r²SCAN gives an O atom (bonded to 1 In and 2 Ga; 3.09 Å from the defect) at interstitial H (charge -1; as H on metal; nearest metals Ga at 1.8 Å, In at 2.0 Å, Zn at 2.3 Å, Ga at 2.9 Å and In at 3.2 Å) in amorphous InGaZnO4 (remark: not checked against measurements; a learned potential made the glass; usually not the lowest form at this charge; includes a lasting rearrangement of the glass; without the cell's charged background, about 0.2 eV higher per unit of positive charge; with the core hole its sign may differ) an initial-state O 1s core-level binding energy shift relative to the O average in the defect-free film of -0.17 eV and a change in the atom's initial-state O 1s binding energy on introducing the defect of -0.07 eV.